We ran r2SCAN on Ta6C3N [R3] and found that its C*<sub>ab</sub> is 5. When tetranickel nitride (Ni<sub>4</sub>N) [Pm-3m, #221] is calculated with r2SCAN, the CIE 1976 lightness is 69, the color coordinate a* is 8, the color parameter b* is 6 and the C*<sub>ab</sub> is 10. When beta-GaCo is calculated with r2SCAN, the color coordinate a* is -1, the color parameter b* is 4 and the C*<sub>ab</sub> is 5. We ran r2SCAN on Tl<sub>3</sub>Y<sub>5</sub> [P6<sub>3</sub>/mcm, #193] and found that its color coordinate a* is 4. When iron disilicide (FeSi<sub>2</sub>) [P4/mmm, #123] is calculated with r2SCAN, the color coordinate a* is -1. We ran r2SCAN on La10Sn4O3 [I4/mmm] and found that its color coordinate a* is 3. When SnAlFe<sub>6</sub> [P4/mmm, #123] is calculated with r2SCAN, the color parameter b* is 4. We ran r2SCAN on Fe<sub>6</sub>GeSi [P4/mmm, #123] and found that its color parameter b* is 8. When antiperovskite IrMn<sub>3</sub>N is calculated with r2SCAN, the color parameter b* is 0.00.